Relaxed structures from a DFT study of the recoil ejection of CuH from the surface of initially bare Cu(110), then modified (added H: 1.4 per nm²)

They can include metastable forms, forms that only their symmetry keeps from distorting, and reference structures, such as a clean host or a free molecule. Many lattices were held, and may come from another functional. Learned potentials proposed many of the starting structures, and made any amorphous part.

A slab (64 Cu and 1 H atoms), relaxed in r2SCAN with the first 24 atoms held:
65
Lattice="10.07 0 0 0 7.1206 0 0 0 23.3" pbc="T T F"
Cu 1.259 1.78 2
Cu 3.776 1.78 2
Cu 6.294 1.78 2
Cu 8.811 1.78 2
Cu 1.259 5.34 2
Cu 3.776 5.34 2
Cu 6.294 5.34 2
Cu 8.811 5.34 2
Cu 0 0 3.259
Cu 2.518 0 3.259
Cu 5.035 0 3.259
Cu 7.552 0 3.259
Cu 0 3.56 3.259
Cu 2.518 3.56 3.259
Cu 5.035 3.56 3.259
Cu 7.552 3.56 3.259
Cu 1.259 1.78 4.518
Cu 3.776 1.78 4.518
Cu 6.294 1.78 4.518
Cu 8.811 1.78 4.518
Cu 1.259 5.34 4.518
Cu 3.776 5.34 4.518
Cu 6.294 5.34 4.518
Cu 8.811 5.34 4.518
Cu 5.033 0.002 5.808
Cu 7.555 0.002 5.808
Cu 0.001 3.562 5.808
Cu 2.516 3.562 5.808
Cu 5.037 3.561 5.803
Cu 7.55 3.561 5.803
Cu 0.002 7.119 5.801
Cu 2.516 7.119 5.801
Cu 1.259 1.779 7.083
Cu 3.775 1.787 7.092
Cu 6.294 1.775 7.093
Cu 8.813 1.787 7.092
Cu 1.259 5.343 7.114
Cu 3.779 5.341 7.086
Cu 6.294 5.339 7.093
Cu 8.809 5.341 7.086
Cu 2.524 7.117 8.348
Cu 10.065 7.117 8.348
Cu 0.002 3.573 8.362
Cu 2.516 3.573 8.362
Cu 5.036 3.556 8.352
Cu 7.553 3.556 8.352
Cu 5.036 7.118 8.356
Cu 7.552 7.118 8.357
Cu 1.26 1.784 9.633
Cu 3.783 1.764 9.691
Cu 6.295 1.781 9.689
Cu 8.807 1.763 9.691
Cu 3.784 5.33 9.691
Cu 6.294 5.336 9.693
Cu 8.805 5.33 9.691
Cu 1.26 5.323 9.79
Cu 5.038 0 10.836
Cu 7.552 0 10.836
Cu 2.53 3.486 10.847
Cu 10.06 3.486 10.846
Cu 5.037 3.555 10.838
Cu 7.552 3.555 10.838
Cu 2.533 0.022 10.863
Cu 10.059 0.021 10.862
H 1.26 6.14 11.371
